Calculated properties

Formula  Space group  System  Method  Remark  Result
CuPt-type GaAs0.5Sb0.5  -  -  DFT (PBE)  -  lattice parameter along the a axis 4.232 Å; c-axis length 20.74 Å
BiSeTeTl  R3m, no. 160  (11-20) surface, 4.4 Å thick layer  DFT-LDA  -  E_vac − E_VBM 5.00 eV
CNTi2  P4/mmm, no. 123  Sn replacing Ti (next to 2 C and 4 N), 1-in-16 replacement  DFT (PBEsol)  doubtful: it includes the strain energy of another functional's geometry  energy of substitution 6.60 eV
yttrium tantalate  C2/m, no. 12  Hf replacing Ta, Hf doping level: 25%  DFT (r2SCAN)  -  net magnetic moment of the simulation cell (spin only) 1 Bohr magnetons; largest atomic spin magnetic moment 0.426 Bohr magnetons
NaLiBa2Ca4N2  Amm2  -  PET-OMAD-S (machine-learned potential)  -  mean atomic volume 32.4 A^3/atom
As2Se3  C2/m  sheet, 2 layers  revPBE+D3(BJ)  -  direction-averaged hole mass mh (harmonic mean) 0.272 mₑ
cadmium telluride  -  film, in (10-10) orientation,, thickness of about 12 Å, with substitution of the outermost Te by Se  PBEsol+D3(BJ)  -  electron affinity χ 4.55 eV
copper germanium selenide  Cc, no. 9  -  DFT (PBEsol)  -  shortest interatomic distance 2.368 Å
Ga4S2SeTe  -  two-dimensional structure  DFT (r2SCAN)  doubtful  E_vac − E_VBM 5.80 eV
CdO3Zn2  R3, no. 146  -  DFT-LDA  doubtful: it includes the strain energy of another functional's geometry  formation energy from the elements -1.48 eV atom⁻¹
ordered Mg0.5Zn0.5Te  P3m1, no. 156  (11-20) surface, 8.8 Å thick layer  DFT (PBEsol)  -  surface energy γ 0.29 J m⁻²
CoPtNi  I4mm  (110) surface, 9.3 Å film  PET-OMat-S (machine-learned potential)  -  surface energy γ 2.18 J m⁻²